## CaLa3N (Pm-3m)
r²SCAN+rVV10 results
ħω_p (intraband, unscreened): 4.16 eV
lowest plasmon excitation energy: 10.33 eV
−Re(ε)/Im(ε) at a wavelength of 633 nm: 0.67
solar absorptance of an opaque sample: 41 %
visible light transmittance of a 10 nm film: 38 %
mean imaginary part of the interband dielectric function from 800 to 2500 nm: 19